As in place of one Co atom 0.1 Å below the Co/Si-terminated CoSi(100) surface
functional: rev-vdW-DF2
remark: metastable, as the impurity lies lower away from the site
As height above the topmost atoms of the clean surface: 0.43 Å
off-site relaxation distance of arsenic: 0.58 Å
shortest As–Si distance: 2.46 Å
shortest As–Co distance: 2.55 Å
Bader charge of the arsenic atom: -0.34 e
greatest distance moved by a host atom: 0.31 Å

the gas-phase dissociation BF(NH2)2 → B(NH2)2 + F
functional: r2SCAN-D4//ωB97X-D3(BJ)
remark: not checked against measurements
BDE at 0 K: 7.02 eV

bare TiN(100), reaction Hhfac → hfac* + H* (by O-H scission, with the H going to the surface's N; Hhfac = hexafluoroacetylacetone (enol)), 1.16 nm² cell
functional: RPBE//r2SCAN+rVV10
remark: r2SCAN+rVV10 missed its lab check on barriers
ΔE‡ (from the adsorbed state): 1.20 eV
transition-state energy relative to the separated reactants: 0.23 eV

D022 NbPd3 (I4/mmm), (101) top surface, current in that plane and perpendicular to [010], single crystal with fully diffuse surfaces
functional: r2SCAN + a Boltzmann size-effect model
remark: not checked against measurements; its bulk resistivity comes from a calculation that missed its lab check
ρ_film (5 nm, 295 K): 36.8 μΩ·cm
ρ_film (10 nm, 295 K): 27.8 μΩ·cm
ρ_film (20 nm, 295 K): 22.8 μΩ·cm

reaction Ru(cymene)(chd)* → Ru(chd)* + cymene* on Ru(0001) precovered with 0.6 cymene per nm², 1.59 nm² cell, chd: 1,3-cyclohexadiene, cymene: p-cymene
functional: rev-vdW-DF2
remark: this method missed its lab check on clean surfaces' barriers; the barrier may be too high, as the path starts above the reactants' lowest state; the clean surface's value is doubtful
TS energy shift, covered minus clean surface, gas-referenced: 0.22 eV

tetragonal LaPd2Ga2 (P4/nmm), r2SCAN structure
functional: LAK + Boltzmann transport with a constant relaxation time
remark: the same calculation in r2SCAN missed its lab check on Hall coefficients for a constant mean free path; a lower, magnetic state may exist; the mean Hall coefficient's sign depends on the scattering that is assumed; so anisotropic that a polycrystal's value can lie far from the mean
ordinary low-field Hall coefficient R_H for B ∥ a at 295 K (negative for electrons): 0.497 ×10⁻¹⁰ m³/C
ordinary Hall coefficient R_0 in the low-field limit (T = 295 K, H ∥ c, negative for electrons): 1.11 ×10⁻¹⁰ m³/C
directionally averaged low-field Hall coefficient R_0 at T = 295 K: 0.703 ×10⁻¹⁰ m³/C

otherwise H-covered Ge(110), reaction CH3* + H* → CH4(g) (recombinative desorption) at two bonded surface atoms (Ge-CH3 and Ge-H), 1.36 nm² cell
functional: RPBE//r2SCAN+rVV10
remark: r2SCAN+rVV10 missed its lab check on barriers; a higher saddle may lie on the way; the surface rearranged as it relaxed
E_act: 2.33 eV
ΔE‡_rev (adsorbed products): 1.99 eV

InGaZnO4 with an amorphous structure, Ga atom (bonded to 5 O; 3.29 Å from the defect) at interstitial H (charge +1; as a hydroxyl; nearest metals Zn at 2.2 Å, Ga at 2.3 Å, In at 2.4 Å, In at 2.6 Å and Zn at 2.7 Å)
functional: LAK on r2SCAN geometries
remark: such values missed their lab check; a learned potential made the glass
nuclear quadrupole coupling constant C_Q of ⁷¹Ga: -19.7 MHz

amorphous 1:3:2 indium-gallium-zinc oxide, H atom (neighbours Zn at 1.71 Å (which has 4 O), Zn at 1.86 Å (3 O); nearest O at 2.41 and 2.43 Å) with the most spin in its sphere at interstitial H (charge 0; as H on metal; nearest metals Zn at 1.7 Å, Zn at 1.9 Å, Zn at 2.7 Å, In at 2.8 Å and Zn at 2.8 Å)
functional: HSE06 on r2SCAN geometries
remark: a learned potential made the glass; this form is never the stable one in HSE06
¹H isotropic hyperfine parameter a: 911 MHz
¹H hyperfine interaction along the principal axis of weakest coupling: 909 MHz
middle eigenvalue of the ¹H hyperfine matrix (ordered by magnitude): 911 MHz
A_max(¹H) (hyperfine principal value of largest magnitude): 914 MHz

diamond cubic Si (Fd-3m), interstitial C next to interstitial N, charge 0, Cs symmetry, local vibrational mode: the 5th highest of 6, mostly of atoms other than the defect's N and C
functional: r2SCAN meta-GGA
kinetic energy distribution (KED) fraction for one silicon atom 1.77 Å from the defect's nitrogen: 0.41
kinetic energy distribution (KED) fraction for one silicon atom 1.74 Å from the defect's nitrogen: 0.30
kinetic energy distribution (KED) fraction for one silicon atom 1.72 Å from the defect's nitrogen: 0.17
normalised kinetic energy distribution (KED) weight of the Si atom contributing more to the mode out of 2 nearby: 0.02
fraction of the mode's kinetic energy on a nearby Si atom (smaller contribution of 2 such atoms): 0.02
mode kinetic energy fraction on the defect N: 0.02

cubic Al3Sc (Pm-3m), Ta diffusion by exchange with a vacancy, on Al's site, paired with a vacancy of Al
functional: optB86b-vdW on r2SCAN geometries
remark: the same calculation in r2SCAN missed its lab check; sensitive to the numerical settings
activation energy for diffusion with a frozen-in vacancy concentration: 1.34 eV

cyclo[C(CH2CH3)(SiI2)CHCHCHCH]* → cyclo[C(CH2CH3)(SiI)CHCHCHCH]* + I* on Ru/Si-terminated CsCl-type RuSi(110)
functional: rev-vdW-DF2
transition-state Si–I bond length for the bond being broken: 3.05 Å
TS imaginary mode frequency with a frozen slab (absolute value): 26 cm^-1
q_Bader(ads) at the TS: -0.27 e
ZPE difference between transition state and initial state: -0.01 eV

fluorinated monoclinic HfO2(-111), with 18.3 F per nm², recoil ejection of F from the surface, kick along the outward normal to the F atom, which has 2 F-Hf bonds to the surface and lies 0.78 Å below the highest atom, 1.31 nm² cell at 0 K, one trajectory after a recoil of 8.674 eV
functional: r2SCAN molecular dynamics
force on F at 5.89 fs (positive back toward the surface): 3.79 eV/Å
force on F at 12.54 fs (positive back toward the surface): 3.54 eV/Å
force on F at 19.02 fs (positive back toward the surface): 2.76 eV/Å
force on F at 28.17 fs (positive back toward the surface): 1.85 eV/Å
force on F at 38.96 fs (positive back toward the surface): 0.97 eV/Å
force on F at 51.13 fs (positive back toward the surface): 0.58 eV/Å

an O vacancy in amorphous Ga2O3, mean over sites, Fermi level at the conduction band minimum, against ½O2
functional: HSE06 hybrid DFT
remark: a learned potential made the glass; not checked against measurements
defect formation energy, q = +2: 5.08 eV
defect formation energy, q = 0: 3.92 eV

amorphous 2:1:3 indium-gallium-zinc oxide, Zn atom (neighbours O at 1.85, 1.95 and 2.01 Å; nearest metal Zn at 3.03 Å; 3.72 Å from the defect) at an O vacancy holding one H (charge 0; as H on metal; the missing O was bonded to 3 In and 1 Zn; nearest metals In at 2.0 Å, In at 2.1 Å, Zn at 2.4 Å, Zn at 3.2 Å and Zn at 3.2 Å)
functional: r2SCAN meta-GGA
remark: a learned potential made the glass; it may ionize in a larger cell; this form is never the stable one in HSE06
s-projected atomic spin population (PAW sphere): 0.029 electrons
p component of the local spin magnetization in the PAW sphere: 0.032 electrons
d-orbital spin population in the atom's PAW sphere: 0.012 electrons

L12 LuPd3, r2SCAN structure
functional: PBEsol + Boltzmann transport with a constant relaxation time
remark: the same calculation in r2SCAN missed its lab check on Hall coefficients for a constant mean free path
ordinary R_H (295 K, B → 0): 1.44 ×10⁻¹⁰ m³/C

β-Si3N4, substitutional Re on the Si site, in its lowest form at each charge
functional: HSE06 hybrid DFT
remark: the supercell may bias an open shell's anisotropy; not checked against measurements
formation energy sensitivity to equibiaxial tensile strain in the (001) plane for the defect with charge 0, ∂E_form/∂ε: -121 meV/%
dE_f/dε for uniaxial stress ∥ [100] (ε > 0 in tension, q = 0, min. over orientations): -101 meV/%
highest slope of formation energy vs. tensile strain among defect orientations, uniaxial stress along [100], charge 0: 26 meV/%

AlN(0001) with 75% of the top-layer Al atoms terminated by NH2 and 25% by NH3, etch step *Al + *NH2 + HF(g) + HF(g) → *Al-F + HF(g) + NH3(g) (HF turning NH2 into NH3, with a second HF as the proton's relay), 1.00 nm² cell
functional: r2SCAN+rVV10
remark: not checked against measurements; a higher saddle may lie on the way; the polar slab has an unscreened field; the saddle covers only a later part of the step; the saddle covers only part of the step
ΔE‡_rev (adsorbed products → TS): 0.72 eV

isolated neutral Ba–Re atom pair, lowest electronic state found, classical scattering by the repulsive part of the potential, Ba striking Re at rest, by laboratory energy
functional: scalar-relativistic r2SCAN
remark: not checked against measurements
nuclear stopping cross-section ε_n at an incident energy of 174 eV: 479 eV Å²
nuclear stopping cross-section ε_n at an incident energy of 521 eV: 958 eV Å²
nuclear stopping cross-section ε_n at an incident energy of 1737 eV: 1860 eV Å²
nuclear stopping cross-section ε_n at an incident energy of 5212 eV: 3150 eV Å²

isolated neutral Sc–Rb atom pair, lowest electronic state found, spin-unrestricted
functional: scalar-relativistic r2SCAN
N↑ − N↓ at 0.25 Å separation: 2
N↑ − N↓ at 0.3 Å separation: 2
N↑ − N↓ at 0.35 Å separation: 2
N↑ − N↓ at 0.4 Å separation: 0.00
N↑ − N↓ at 0.45 Å separation: 0.00
N↑ − N↓ at 0.5 Å separation: 0.00

reaction cyclo[CCHCHCHCH]* → CHCHCHCHC* on Al/Rh-terminated RhAl(110)
functional: rev-vdW-DF2
remark: not checked against measurements
reaction energy relative to isolated adsorbed species, without coadsorbate interactions: 0.53 eV

N2 adsorbed on Mo(110)-(2×1)-O with 0.5 ML O in threefold hollows, coverage 0.89 per nm², intact
functional: RPBE
min. d(N–Mo), adsorbate N to surface Mo: 2.19 Å

displacement of 3 H2O from [Zr(OH)2(H2O)6]²⁺(aq) by C6H8O7(aq) to form [Zr(C6H6O7)(H2O)5]²⁺(aq), ligand, in any protonation state: citrate
functional: r2SCAN-D4/SMD//B3LYP-D4 with 12 explicit outer waters
remark: not checked against measurements, and ωB97M-V/SMD's mean absolute error on binding constants is 1.8 log units
logarithmic equilibrium constant log K at 25 °C: 6.4

isolated neutral C–Ne atom pair, lowest electronic state found, classical scattering by the repulsive part of the potential, by centre-of-mass energy
functional: scalar-relativistic ωB97M-V
remark: not checked against measurements
σ_MT(E = 100 eV): 1.35 Å²
σ_MT(E = 300 eV): 0.719 Å²
σ_MT(E = 1000 eV): 0.288 Å²
σ_MT(E = 3000 eV): 0.0954 Å²

(P, N) co-doped rutile TiO2 with 2 P replacing Ti and 2 N replacing O in 8 formula units, lowest arrangement found, stress-free, space group C2, the ideal rutile cell's axes a ≤ b
functional: r2SCAN+rVV10
remark: this method missed its lab check; the rutile cell is partly reconstructed; the cell is polar, so this may be a frozen ferroelectric's response; undoped rutile TiO2 comes out much too soft
soft phonon frequency for polarization along a: 330 cm^-1
ω_soft (E ∥ b): 330 cm^-1
soft-mode frequency along the c axis: 137 cm^-1
fraction of the a-axis ionic permittivity due to the soft mode: 0.16
b-axis soft-mode contribution normalized to the b-axis ionic dielectric constant: 0.16
relative contribution of the soft mode to the lattice dielectric constant along c: 0.31

GaN(0001) with 75% of the surface Ga atoms terminated by NH2 and 25% by NH3, etch step *Ga + *NH2 + HF(g) → *Ga-F + NH3(g) (HF turning NH2 into NH3), 1.05 nm² cell
functional: RPBE//r2SCAN+rVV10
remark: not checked against measurements; a barrierless path may exist; a higher saddle may lie on the way; the polar slab has an unscreened field; the saddle covers only a later part of the step; the saddle covers only part of the step
barrier for the reverse step, starting from the adsorbed products: 0.24 eV

Ta (Im-3m), in shear on (110) along [001], other stresses relaxed
functional: r2SCAN meta-GGA
remark: past the first instability in r2SCAN
deformation energy (17.5% strain in shear): 107.2 meV atom⁻¹
deformation energy (21% strain in shear): 153.4 meV atom⁻¹
deformation energy (24.5% strain in shear): 208.2 meV atom⁻¹
deformation energy (28% strain in shear): 272.2 meV atom⁻¹
deformation energy (31.5% strain in shear): 344.3 meV atom⁻¹
deformation energy (35% strain in shear): 410.5 meV atom⁻¹

layer-ordered wurtzite AlN with In on 25% of cation sites, all in every second (0001) cation layer, stress-free, Al36In12N48 cell, single domain
functional: DFT (PBEsol)
remark: the same calculation in r2SCAN+rVV10 missed its lab check
piezoelectric charge coefficient (d33): 5.1 pm/V
piezoelectric charge coefficient (d31): -2.5 pm/V
piezoelectric charge coefficient (d15): -4.7 pm/V
effective piezoelectric coefficient d33,f of a clamped film along c: 3.59 pm/V

gaseous Pt(SiH2Cl)(CH3)2Cl
functional: ωB97X-D3(BJ)
electric dipole moment: 4.34 D

the gas-phase dissociative electron attachment e⁻ + MoCl2(NCMe)2 → MoCl(NCMe)2⁻ (rearranged) + Cl, NCMe: acetonitrile
functional: PBE0-D3(BJ)//ωB97X-D3(BJ)
remark: not checked against measurements
thermodynamic energy threshold E_thr at 0 K: 2.23 eV

W(110)/a-HfO2/W(110), Hf atom (bonded to 4 O at 1.95 to 2.21 Å and 2 W at 2.87 to 3.38 Å; 2.7 Å into the amorphous HfO2 from the electrode's outer plane) in a stack
functional: r2SCAN ΔSCF
remark: atoms' shifts narrowly missed their lab check; one small model of the interface; the stack has a lower, rebuilt form; a final state screened by an electron from the metal, up to 1 eV under the poorly screened one; the oxide's binding energies are probably too high
shift in Hf 4f core-electron binding energy (CEBE) on going from HfF4 gas (vacuum-level zero) to the solid (Fermi-level zero): -9.65 eV

cubic W (Im-3m), H interstitial at the 1/2⟨111⟩ screw dislocation, Burgers vector 1/2⟨111⟩, line along ⟨111⟩, one defect per 8.2 Å of line
functional: RPBE on PBEsol geometries
remark: the same calculation in r2SCAN missed its lab check
E_b to the dislocation, positive if attractive: 0.46 eV